Simulation summary

crystal & symmetry & functional & remark & magnetization M [μ_B/atom] \\
\hline
Sc2GaB2 & Pmmm & DFT-r2SCAN & the magnetic order is undecided & 0.00 \\